Calculated properties

We ran rev-vdW-DF2 on Ni(CH3CH(CH3)NC(CH3)NC(CH3)CH3) adsorbed on Ni-terminated δ-Ni2Si(100) (axes b < a < c) and found that its nearest surface Si distance from adsorbate Ni is 2.27 Å, its minimum Ni-Ni bond length between adsorbate and surface is 2.44 Å, its nearest surface Ni distance from adsorbate C is 2.06 Å, its nearest surface Ni distance from adsorbate N is 1.88 Å, its longest C-C bond length in the adsorbate is 1.53 Å and its longest intra-adsorbate C-N bond length is 1.48 Å.
When the gas-phase protolysis CuCl + (CH3)2NNH2 → Cu(CH3N(CH3)NH) + HCl is calculated with ωB97M-V//ωB97X-D3(BJ) (remark: this method missed its lab check on transition metals' reaction enthalpies), the reaction enthalpy ΔHr (298 K) is 123.3 kJ/mol, the Gibbs free energy of reaction at 100 °C and 1 bar is 127.5 kJ/mol, the Gibbs free energy of reaction at 200 °C and 1 bar is 128.6 kJ/mol, the Gibbs free energy of reaction at 300 °C and 1 bar is 129.5 kJ/mol and the Gibbs free energy of reaction at 400 °C and 1 bar is 130.4 kJ/mol.
When one NO molecule in amorphous hydrogenated silicon carbide (a-SiC:H) containing 42 at.% hydrogen (Si40C44H60 model) (at one cell's lowest site, centred 2.18 Å from the nearest atom of the undisturbed glass, closest contact O to H 1.96 Å, at rest) is calculated with r2SCAN+rVV10 (remark: the glass is a bond-switching model; the search can miss sites where the gas takes an electron or reacts), the atoms-in-molecules (AIM) net molecular charge is -0.14 e, the retained fraction of the free molecule's spin moment, m/m_free is 0.96, the internuclear distance of the molecule's bond is 1.174 Å, the maximum host-atom displacement is 0.16 Å and the host strain energy is 0.07 eV.
When Sn on Ga's site next to interstitial O in InGaZnO4 [P2/m] (Ga and Zn ordered in rows, charge 0, spin 1/2, about C1 symmetry, nucleus: Ga with 5 O at 1.84 to 2.06 Å, 1.84 Å from the atom with the most spin) is calculated with DFT-HSE06 (remark: this charge is never the stable one; the isotropic part lacks core polarization), the ⁶⁹Ga isotropic hyperfine coupling is -66.4 MHz and the ⁶⁹Ga anisotropic hyperfine parameter b (A∥ = a + 2b) is 4.86 MHz.